Task: estimate the DFT-r2SCAN result for cubic Ba₂LaO₆Sb [Fm3̄m, cubic] (at the lattice parameters of Ba₂HoSbO₆).
Answer: minimum optical phonon frequency ω_min at the Γ point (imaginary modes negative) -139.4 cm⁻¹

Q: What does r²SCAN+D3(BJ) give for orthorhombic FHO [P2₁2₁2₁, orthorhombic]?
A: The minimum optical phonon frequency ω_min at the Γ point (imaginary modes negative) is 81.13 cm⁻¹.

Q: What does HISS give for tetragonal Ge₂La₂NbTi [P4̄m2, tetragonal] ((001) biaxial strain, ε = +1%)?
A: The minimum optical phonon frequency ω_min at the Γ point (imaginary modes negative) is 83.26 cm⁻¹.

Q: What does PET-OMat-S (machine-learned potential) give for HgZnSe2 [Pmc21] (on the lattice of HgCdSe2)?
A: The minimum optical phonon frequency ω_min at the Γ point (imaginary modes negative) is 25.08 cm⁻¹.

Task: estimate the DFT-PBEsol result for rhombohedral GeH₆Na₂O₆ [R3̄, rhombohedral].
Answer: minimum optical phonon frequency ω_min at the Γ point (imaginary modes negative) 110.1 cm⁻¹, orientationally averaged electronic relative permittivity εr,∞ 2.812, isotropically averaged refractive index n(λ → ∞) 1.677 and signed birefringence (nε − nω) 0.037

Q: What does DFT-PBEsol give for monoclinic Cs₂I₄InNa [P2/m, monoclinic] (+3% biaxial strain in (001), no Poisson relaxation)?
A: The minimum optical phonon frequency ω_min at the Γ point (imaginary modes negative) is 17.93 cm⁻¹, the orientationally averaged electronic relative permittivity εr,∞ is 3.620 and the isotropically averaged refractive index n(λ → ∞) is 1.903.

Task: estimate the SevenNet-l3i5 (machine-learned potential) result for orthorhombic SnY [Cmcm, orthorhombic].
Answer: minimum optical phonon frequency ω_min at the Γ point (imaginary modes negative) 37.69 cm⁻¹

Task: estimate the DFT-HSE06 result for tetragonal AgBa₂O₄Sc [P4/mmm, tetragonal].
Answer: minimum optical phonon frequency ω_min at the Γ point (imaginary modes negative) 74.54 cm⁻¹

Task: estimate the MACE-MPA-0 (machine-learned potential) result for WC-type NbN [P-6m2] (+1.2% shear strain between [11-20] and [0001]).
Answer: minimum optical phonon frequency ω_min at the Γ point (imaginary modes negative) 521.6 cm⁻¹

Task: estimate the DFT-PBEsol result for Pd2CuSn [I4/mmm] (-3% biaxial strain in the (010) plane).
Answer: minimum optical phonon frequency ω_min at the Γ point (imaginary modes negative) 103.2 cm⁻¹

Q: What does DFT-r2SCAN give for Sc5Ni3 [P4/mmm]?
A: The minimum optical phonon frequency ω_min at the Γ point (imaginary modes negative) is 58.58 cm⁻¹.

Task: estimate the DFT-PBEsol result for trigonal Al₆AsP₂Sb₃ [P3m1, trigonal] ((112̄0) biaxial strain, ε = +1.5%).
Answer: minimum optical phonon frequency ω_min at the Γ point (imaginary modes negative) 34.42 cm⁻¹

Q: What does SOGGA give for TiIr2Al [Fm-3m] (on the lattice of TiCo2Al)?
A: The minimum optical phonon frequency ω_min at the Γ point (imaginary modes negative) is 154.7 cm⁻¹.

Q: What does DFT-r2SCAN give for rhombohedral CdSe₂Te₂Zn₃ [R3m, rhombohedral] (uniaxially strained by +2.25% along [112̄0], zero transverse strain)?
A: The minimum optical phonon frequency ω_min at the Γ point (imaginary modes negative) is 29.36 cm⁻¹.

Task: estimate the r²SCAN+rVV10 result for HfSn4Se9Te [P3m1] (on the lattice of HfPt4Se9Te).
Answer: minimum optical phonon frequency ω_min at the Γ point (imaginary modes negative) 22.95 cm⁻¹

Q: What does PET-OMat-S (machine-learned potential) give for rhombohedral Cl₆MoNa [R3̄, rhombohedral]?
A: The minimum optical phonon frequency ω_min at the Γ point (imaginary modes negative) is 52.80 cm⁻¹.